DFT results

We ran r²SCAN+rVV10 on SiMe4 adsorbed on fluorinated monoclinic HfO2(001), with 7.6 bridging F per nm² (coverage 0.95 per nm², intact) (remark: one of several forms of this termination; the surface is metastable, as it has a lower form) and found that its shortest C-Hf bond length between adsorbate and surface is 2.81 Å and its largest change in Si-C bond length on adsorption is 0.021 Å.